Simulation summary

[DFT (LDA)] hafnium monosulfide (HfS) (I41md, #109), (110) slab, t_film = 17.9 Å (remark: doubtful: it includes the strain energy of another functional's geometry): E_surf = 2.1 J m⁻²
[DFT-HSE06] Mg2Ca6N (Fm-3m, #225), (111) slab, t_film = 5.9 Å (remark: doubtful: it includes the strain energy of another functional's geometry): E_surf = 0.6 J m⁻²